At the r2SCAN level, Ag5ScF8 (C2) shows a distance to the next valence band of 0.07 eV.
According to r2SCAN, monoclinic In6Ga2Sn (C2/m) has a plasma frequency of 7.37 eV, a rms Fermi velocity of 10.8 ×10⁵ m/s, a resistivity times mean free path of 10.6 ×10⁻¹⁶ Ω m², a lowest plasma frequency of 5.98 eV, a highest plasma frequency of 8.24 eV and a resistivity times mean free path along best axis of 8.74 ×10⁻¹⁶ Ω m².